We ran DFT (PBEsol) on La4Mn3FeSi4 (Pmm2) and found that its cell length a is 4.034 Å, its cell length b is 8.026 Å, its length of lattice vector c is 7.296 Å, its crystallographic density D_x is 6.247 g cm⁻³, its average nearest-neighbour interatomic distance is 2.575 Å and its min. La–1NN distance is 3.005 Å.